Relaxed structures from a DFT study of Mo on Si's site at the 90° Shockley partial in Si (Fd-3m)

They can include metastable forms and reference structures, such as a clean host or a free molecule. Learned potentials proposed many of the starting structures, and made any amorphous part.

The defect in the dipole's cell (MoSi575, charge +2, net moment 2 μB), relaxed in r2SCAN:
576
Lattice="18.8433 -18.9121 -0.0004 21.0148 18.9121 -0.0003 0 0 15.3992" pbc="T T T"
Si 16.437 -13 0.038
Si 23.077 -12.995 0.046
Si 18.656 -12.212 0.036
Si 25.253 -12.162 0.04
Si 11.927 -9.855 0.026
Si 7.479 -6.655 0.05
Si 9.709 -5.788 0.046
Si 30.722 3.356 0.034
Si 30.714 5.78 0.031
Si 32.94 6.656 0.038
Si 26.259 9.063 0.003
Si 21.79 9.849 -0.001
Si 28.498 9.859 0.03
Si 15.166 12.173 0.024
Si 21.758 12.212 0.037
Si 17.341 13.006 0.033
Si 23.974 12.998 0.047
Si 21 -16.155 0.098
Si 16.527 -15.364 0.074
Si 9.699 -3.373 0.068
Si 31.78 -2.862 0.111
Si 5.07 -2.75 0.107
Si 37.863 -0.398 0.139
Si 35.56 0.373 0.15
Si 35.321 2.741 0.073
Si 8.647 2.894 0.13
Si 4.338 3.563 0.101
Si 17.234 15.362 0.082
Si 23.87 15.359 0.089
Si 19.413 16.165 0.086
Si 2.475 0.399 0.186
Si 4.734 -0.396 0.259
Si 31.279 -0.58 0.4
Si 9.09 0.617 0.533
Si 11.361 0.625 1.425
Si 29.068 -0.624 1.49
Si 15.748 -0.398 1.695
Si 26.43 -3.594 1.827
Si 13.152 -3.476 1.825
Si 19.901 -3.543 1.836
Si 28.64 -2.904 1.809
Si 15.452 -2.744 1.823
Si 22.136 -2.738 1.833
Si 22.39 -0.384 1.788
Si 18.012 0.39 1.762
Si 24.633 0.417 1.759
Si 18.29 2.741 1.819
Si 24.964 2.761 1.841
Si 11.776 2.908 1.784
Si 20.525 3.547 1.835
Si 13.991 3.595 1.803
Si 14.053 5.935 1.844
Si 15.289 -9.841 1.925
Si 21.941 -9.849 1.92
Si 28.52 -9.8 1.871
Si 17.521 -9.059 1.917
Si 24.138 -9.044 1.912
Si 30.74 -6.789 1.868
Si 17.558 -6.693 1.878
Si 24.162 -6.699 1.876
Si 13.087 -5.857 1.878
Si 19.79 -5.904 1.872
Si 26.367 -5.931 1.855
Si 27.258 3.512 1.86
Si 20.636 5.908 1.871
Si 27.334 5.884 1.896
Si 29.599 6.625 1.949
Si 16.26 6.701 1.865
Si 22.868 6.7 1.882
Si 9.685 6.796 1.863
Si 16.282 9.048 1.903
Si 22.904 9.065 1.919
Si 11.906 9.808 1.869
Si 25.134 9.85 1.932
Si 18.48 9.853 1.914
Si 17.672 -16.147 2.005
Si 19.878 -15.358 2.01
Si 13.082 -13.02 1.969
Si 19.773 -12.999 1.967
Si 15.309 -12.213 1.959
Si 21.975 -12.206 1.963
Si 10.816 -9.027 1.953
Si 10.83 -6.622 1.958
Si 32.918 -5.975 1.954
Si 6.324 -5.887 1.98
Si 32.856 -3.642 2.019
Si 6.248 -3.515 2.018
Si 34.986 -2.754 2.019
Si 8.47 -2.65 2.028
Si 31.945 2.66 2.003
Si 5.436 2.765 2.037
Si 34.168 3.52 1.996
Si 7.567 3.657 2.042
Si 7.505 5.989 1.971
Si 29.613 9.031 1.953
Si 18.44 12.211 1.952
Si 25.112 12.221 1.966
Si 20.64 13.004 1.964
Si 20.527 15.364 2.006
Si 22.729 16.152 2.017
Si 1.375 -0.402 2.088
Si 38.963 0.4 2.064
Si 34.586 -0.411 2.157
Si 5.805 0.419 2.205
Si 32.302 0.318 2.292
Si 8.085 -0.315 2.392
Si 12.376 -0.307 3.42
Si 28.056 0.317 3.477
Si 25.761 -0.394 3.628
Si 14.672 0.404 3.596
Si 25.428 -2.738 3.742
Si 12.028 -2.649 3.741
Si 19.082 -0.4 3.702
Si 21.332 0.41 3.719
Si 14.999 2.749 3.722
Si 17.222 3.533 3.746
Si 10.773 3.756 3.734
Si 18.635 -9.842 3.847
Si 25.224 -9.827 3.842
Si 20.85 -9.051 3.84
Si 27.422 -9.051 3.797
Si 14.168 -9.049 3.847
Si 14.199 -6.668 3.808
Si 20.885 -6.69 3.802
Si 27.427 -6.731 3.783
Si 29.646 -6.05 3.781
Si 16.453 -5.904 3.798
Si 23.1 -5.888 3.795
Si 29.653 -3.746 3.753
Si 16.555 -3.54 3.755
Si 23.207 -3.529 3.761
Si 18.816 -2.753 3.758
Si 28.399 2.664 3.758
Si 21.61 2.762 3.762
Si 23.869 3.554 3.771
Si 17.328 5.891 3.785
Si 23.974 5.917 3.807
Si 10.778 6.06 3.777
Si 12.998 6.739 3.775
Si 19.542 6.695 3.798
Si 26.225 6.689 3.823
Si 13.002 9.06 3.797
Si 19.576 9.057 3.834
Si 15.201 9.835 3.831
Si 21.79 9.85 3.846
Si 20.996 -16.154 3.943
Si 16.548 -15.35 3.928
Si 16.447 -12.988 3.89
Si 23.076 -12.995 3.895
Si 18.665 -12.205 3.887
Si 25.252 -12.162 3.889
Si 11.929 -9.848 3.878
Si 7.48 -6.656 3.899
Si 9.71 -5.789 3.895
Si 9.699 -3.373 3.917
Si 35.347 2.762 3.934
Si 30.728 3.386 3.902
Si 4.335 3.563 3.948
Si 30.718 5.8 3.889
Si 32.948 6.665 3.891
Si 26.258 9.066 3.856
Si 28.5 9.857 3.879
Si 15.17 12.171 3.874
Si 21.758 12.213 3.883
Si 17.346 13.002 3.884
Si 23.973 12.999 3.894
Si 17.241 15.357 3.933
Si 23.87 15.361 3.934
Si 19.42 16.163 3.94
Si 31.783 -2.883 3.96
Si 5.07 -2.749 3.953
Si 37.928 -0.392 4.016
Si 2.464 0.399 4.019
Si 8.646 2.894 3.98
Si 4.726 -0.395 4.098
Si 35.668 0.405 4.059
Si 31.335 -0.604 4.326
Si 9.088 0.616 4.383
Si 29.096 -0.611 5.319
Si 11.359 0.625 5.275
Si 15.747 -0.397 5.549
Si 22.437 -0.384 5.629
Si 18.01 0.393 5.62
Si 24.706 0.406 5.586
Si 11.775 2.907 5.634
Si 28.52 -9.798 5.72
Si 30.741 -6.783 5.717
Si 17.562 -6.69 5.728
Si 24.169 -6.692 5.725
Si 13.087 -5.855 5.729
Si 19.795 -5.9 5.723
Si 26.375 -5.921 5.702
Si 26.445 -3.582 5.671
Si 13.152 -3.475 5.675
Si 19.909 -3.539 5.687
Si 28.659 -2.891 5.655
Si 15.452 -2.743 5.674
Si 22.146 -2.734 5.683
Si 18.288 2.743 5.672
Si 24.983 2.754 5.686
Si 20.523 3.549 5.688
Si 27.281 3.488 5.692
Si 13.989 3.595 5.654
Si 14.052 5.935 5.697
Si 20.634 5.91 5.722
Si 27.344 5.869 5.739
Si 16.262 6.696 5.712
Si 22.866 6.702 5.734
Si 9.684 6.798 5.713
Si 16.287 9.039 5.747
Si 11.905 9.812 5.72
Si 13.089 -13.011 5.822
Si 19.78 -12.993 5.818
Si 15.316 -12.208 5.811
Si 21.981 -12.201 5.813
Si 15.293 -9.836 5.776
Si 21.946 -9.843 5.77
Si 17.525 -9.055 5.767
Si 10.817 -9.024 5.805
Si 24.143 -9.038 5.762
Si 10.83 -6.62 5.809
Si 32.924 -5.981 5.805
Si 6.322 -5.885 5.828
Si 7.504 5.989 5.821
Si 29.602 6.631 5.806
Si 29.613 9.036 5.806
Si 22.902 9.067 5.77
Si 18.483 9.849 5.762
Si 25.132 9.853 5.783
Si 18.449 12.206 5.801
Si 25.109 12.224 5.816
Si 20.647 13.001 5.813
Si 17.688 -16.14 5.861
Si 19.89 -15.351 5.862
Si 32.865 -3.647 5.871
Si 6.245 -3.513 5.866
Si 34.996 -2.756 5.869
Si 8.468 -2.65 5.878
Si 1.409 -0.4 5.945
Si 39.019 0.412 5.928
Si 31.961 2.666 5.859
Si 5.432 2.766 5.885
Si 34.183 3.529 5.852
Si 7.564 3.657 5.891
Si 20.538 15.359 5.855
Si 22.738 16.152 5.867
Si 34.628 -0.409 6.021
Si 5.795 0.418 6.051
Si 8.079 -0.314 6.24
Si 32.35 0.331 6.182
Si 12.373 -0.307 7.27
Si 28.11 0.336 7.328
Si 14.666 0.404 7.446
Si 19.101 -0.399 7.549
Si 25.804 -0.392 7.488
Si 27.426 -9.044 7.646
Si 27.434 -6.722 7.631
Si 29.653 -6.038 7.633
Si 16.455 -5.902 7.648
Si 23.107 -5.882 7.645
Si 29.673 -3.729 7.602
Si 16.558 -3.537 7.605
Si 23.22 -3.523 7.611
Si 18.821 -2.751 7.607
Si 25.446 -2.733 7.591
Si 12.026 -2.649 7.591
Si 21.364 0.406 7.561
Si 14.998 2.748 7.572
Si 28.421 2.679 7.612
Si 21.618 2.761 7.609
Si 17.22 3.536 7.597
Si 23.878 3.547 7.615
Si 10.771 3.756 7.583
Si 17.326 5.895 7.637
Si 10.777 6.061 7.627
Si 12.996 6.744 7.626
Si 19.541 6.697 7.649
Si 13 9.067 7.65
Si 16.453 -12.985 7.742
Si 23.079 -12.992 7.746
Si 18.67 -12.201 7.737
Si 25.255 -12.158 7.739
Si 11.932 -9.845 7.729
Si 18.639 -9.838 7.698
Si 25.228 -9.822 7.692
Si 14.17 -9.046 7.697
Si 20.855 -9.047 7.69
Si 7.477 -6.651 7.748
Si 14.201 -6.666 7.658
Si 20.891 -6.686 7.652
Si 9.708 -5.787 7.745
Si 30.725 5.802 7.742
Si 23.977 5.912 7.654
Si 26.228 6.681 7.665
Si 32.953 6.67 7.744
Si 19.576 9.058 7.686
Si 26.259 9.063 7.702
Si 15.207 9.82 7.675
Si 21.79 9.851 7.698
Si 28.496 9.865 7.727
Si 15.184 12.149 7.711
Si 21.758 12.213 7.736
Si 17.354 12.995 7.73
Si 23.974 13 7.746
Si 21 -16.152 7.798
Si 16.557 -15.346 7.78
Si 9.697 -3.372 7.767
Si 31.81 -2.883 7.818
Si 5.07 -2.749 7.805
Si 35.359 2.763 7.788
Si 8.644 2.895 7.83
Si 30.749 3.386 7.764
Si 4.338 3.565 7.801
Si 17.257 15.348 7.776
Si 23.871 15.361 7.788
Si 19.433 16.161 7.786
Si 37.962 -0.391 7.86
Si 2.474 0.401 7.884
Si 35.718 0.411 7.906
Si 4.732 -0.394 7.956
Si 31.44 -0.597 8.236
Si 9.084 0.617 8.232
Si 11.356 0.624 9.124
Si 29.142 -0.609 9.194
Si 15.747 -0.397 9.393
Si 24.738 0.402 9.445
Si 26.452 -3.578 9.526
Si 13.151 -3.474 9.524
Si 19.913 -3.537 9.536
Si 28.673 -2.886 9.511
Si 15.451 -2.743 9.522
Si 22.152 -2.732 9.531
Si 22.455 -0.384 9.483
Si 18.011 0.392 9.459
Si 18.29 2.743 9.519
Si 24.988 2.754 9.536
Si 11.773 2.907 9.483
Si 20.525 3.549 9.533
Si 27.281 3.495 9.539
Si 13.988 3.594 9.502
Si 14.053 5.933 9.544
Si 15.295 -9.835 9.627
Si 21.948 -9.842 9.621
Si 28.521 -9.794 9.57
Si 17.526 -9.054 9.617
Si 24.147 -9.034 9.612
Si 30.74 -6.768 9.574
Si 17.563 -6.689 9.578
Si 24.174 -6.688 9.575
Si 32.942 -6.019 9.643
Si 13.087 -5.855 9.578
Si 19.797 -5.899 9.572
Si 26.383 -5.917 9.553
Si 20.636 5.91 9.571
Si 27.343 5.875 9.586
Si 29.598 6.645 9.647
Si 16.26 6.7 9.565
Si 22.867 6.701 9.58
Si 9.685 6.8 9.563
Si 16.285 9.045 9.604
Si 22.903 9.066 9.619
Si 11.902 9.823 9.575
Si 18.482 9.85 9.614
Si 25.134 9.85 9.63
Si 17.685 -16.143 9.716
Si 19.888 -15.352 9.715
Si 13.092 -13.014 9.673
Si 19.78 -12.993 9.67
Si 15.317 -12.207 9.662
Si 21.981 -12.199 9.664
Si 10.816 -9.021 9.654
Si 10.829 -6.618 9.658
Si 6.322 -5.886 9.68
Si 32.899 -3.703 9.694
Si 6.246 -3.514 9.719
Si 35.015 -2.767 9.708
Si 8.468 -2.65 9.729
Si 31.98 2.634 9.715
Si 5.435 2.767 9.737
Si 34.186 3.526 9.704
Si 7.566 3.66 9.742
Si 7.505 5.992 9.671
Si 29.611 9.045 9.651
Si 18.447 12.206 9.655
Si 25.111 12.222 9.666
Si 20.645 13.002 9.666
Si 20.535 15.36 9.71
Si 22.736 16.152 9.721
Si 1.402 -0.4 9.805
Si 34.685 -0.416 9.847
Si 39.007 0.407 9.797
Si 5.8 0.419 9.906
Si 8.082 -0.314 10.093
Si 32.448 0.305 10.117
Si 12.374 -0.307 11.118
Si 28.124 0.346 11.229
Si 14.669 0.403 11.293
Si 25.446 -2.749 11.449
Si 12.027 -2.649 11.441
Si 19.09 -0.399 11.39
Si 25.818 -0.414 11.361
Si 21.346 0.408 11.396
Si 14.998 2.748 11.42
Si 17.221 3.535 11.445
Si 10.772 3.756 11.434
Si 18.635 -9.843 11.548
Si 25.234 -9.813 11.542
Si 20.852 -9.051 11.54
Si 14.168 -9.048 11.546
Si 27.436 -9.03 11.497
Si 14.2 -6.667 11.508
Si 20.889 -6.689 11.502
Si 27.448 -6.702 11.484
Si 29.666 -5.99 11.49
Si 16.453 -5.903 11.497
Si 23.106 -5.886 11.495
Si 29.722 -3.656 11.472
Si 16.556 -3.539 11.453
Si 23.215 -3.527 11.462
Si 18.818 -2.752 11.454
Mo 30.631 -0.754 11.523
Si 28.416 2.695 11.462
Si 21.615 2.761 11.455
Si 23.875 3.551 11.46
Si 17.327 5.894 11.487
Si 23.976 5.915 11.502
Si 10.778 6.061 11.476
Si 12.998 6.739 11.473
Si 19.541 6.696 11.498
Si 26.228 6.684 11.514
Si 13.003 9.06 11.495
Si 19.575 9.058 11.537
Si 15.204 9.829 11.535
Si 21.79 9.85 11.547
Si 21.002 -16.151 11.649
Si 16.543 -15.357 11.633
Si 16.445 -12.995 11.593
Si 23.082 -12.989 11.596
Si 18.663 -12.207 11.588
Si 25.259 -12.152 11.589
Si 11.931 -9.846 11.577
Si 7.478 -6.653 11.6
Si 9.709 -5.787 11.595
Si 9.698 -3.372 11.617
Si 31.911 -2.841 11.613
Si 35.346 2.74 11.642
Si 30.735 3.413 11.586
Si 30.717 5.817 11.576
Si 32.947 6.67 11.589
Si 26.259 9.064 11.552
Si 28.498 9.861 11.579
Si 15.176 12.162 11.581
Si 21.758 12.212 11.587
Si 17.35 12.997 11.586
Si 23.974 12.998 11.596
Si 17.243 15.349 11.636
Si 23.871 15.359 11.639
Si 19.423 16.159 11.643
Si 5.07 -2.749 11.656
Si 37.937 -0.396 11.733
Si 2.474 0.401 11.738
Si 8.646 2.894 11.68
Si 4.34 3.567 11.651
Si 4.732 -0.395 11.808
Si 35.672 0.38 11.79
Si 9.088 0.616 12.083
Si 11.359 0.624 12.974
Si 15.747 -0.397 13.243
Si 28.972 -0.532 13.308
Si 22.421 -0.386 13.315
Si 18.01 0.392 13.308
Si 24.684 0.409 13.274
Si 11.775 2.907 13.333
Si 28.52 -9.797 13.419
Si 30.738 -6.781 13.414
Si 17.557 -6.697 13.427
Si 24.169 -6.691 13.427
Si 13.086 -5.856 13.427
Si 19.79 -5.905 13.421
Si 26.378 -5.923 13.409
Si 26.45 -3.585 13.383
Si 13.151 -3.475 13.374
Si 19.904 -3.543 13.383
Si 28.667 -2.863 13.393
Si 15.451 -2.743 13.371
Si 22.14 -2.737 13.379
Si 18.289 2.743 13.368
Si 24.976 2.756 13.382
Si 20.524 3.548 13.382
Si 27.271 3.498 13.392
Si 13.99 3.594 13.352
Si 14.054 5.933 13.394
Si 20.635 5.91 13.42
Si 27.34 5.876 13.437
Si 16.261 6.698 13.416
Si 22.867 6.701 13.43
Si 9.685 6.798 13.411
Si 11.904 9.813 13.414
Si 13.064 -13.048 13.517
Si 19.778 -12.996 13.519
Si 15.295 -12.229 13.509
Si 21.98 -12.202 13.514
Si 15.283 -9.852 13.475
Si 21.945 -9.844 13.47
Si 17.517 -9.064 13.466
Si 10.815 -9.025 13.504
Si 24.144 -9.037 13.462
Si 10.829 -6.621 13.508
Si 32.916 -5.975 13.502
Si 6.323 -5.886 13.53
Si 31.972 0.155 13.525
Si 31.894 2.577 13.512
Si 34.127 3.478 13.54
Si 7.505 5.99 13.521
Si 29.599 6.633 13.5
Si 16.285 9.044 13.456
Si 29.612 9.036 13.505
Si 22.903 9.066 13.469
Si 18.481 9.851 13.466
Si 25.134 9.85 13.481
Si 18.444 12.208 13.507
Si 25.111 12.221 13.516
Si 20.644 13 13.517
Si 17.683 -16.146 13.564
Si 19.886 -15.354 13.565
Si 32.864 -3.642 13.576
Si 6.247 -3.514 13.569
Si 34.989 -2.747 13.56
Si 8.469 -2.65 13.579
Si 34.417 -0.436 13.638
Si 39.005 0.405 13.649
Si 5.435 2.766 13.587
Si 7.567 3.658 13.592
Si 20.532 15.358 13.561
Si 22.733 16.15 13.571
Si 1.401 -0.402 13.657
Si 5.801 0.418 13.757
Si 8.083 -0.314 13.943
Si 12.376 -0.307 14.969
Si 14.671 0.403 15.144
Si 19.087 -0.401 15.24
Si 25.666 -0.397 15.219
Si 21.342 0.408 15.249
Si 27.903 0.376 15.168
Si 27.423 -9.052 15.347
Si 27.427 -6.733 15.336
Si 29.647 -6.057 15.332
Si 16.451 -5.906 15.346
Si 23.095 -5.892 15.345
Si 29.664 -3.754 15.32
Si 16.554 -3.54 15.303
Si 23.199 -3.535 15.31
Si 18.816 -2.754 15.304
Si 25.42 -2.749 15.297
Si 12.028 -2.649 15.291
Si 14.999 2.747 15.271
Si 28.372 2.698 15.333
Si 21.612 2.761 15.305
Si 17.222 3.534 15.296
Si 23.871 3.551 15.312
Si 10.773 3.756 15.283
Si 17.327 5.893 15.337
Si 10.778 6.061 15.325
Si 12.998 6.741 15.322
Si 19.542 6.696 15.349
Si 13.001 9.063 15.343
Si 18.63 -9.848 15.396
Si 25.224 -9.827 15.392
Si 14.165 -9.054 15.395
Si 20.847 -9.056 15.389
Si 14.198 -6.671 15.357
Si 20.881 -6.694 15.351
Si 23.975 5.915 15.352
Si 26.227 6.684 15.366
Si 19.576 9.057 15.387
Si 15.199 9.836 15.381
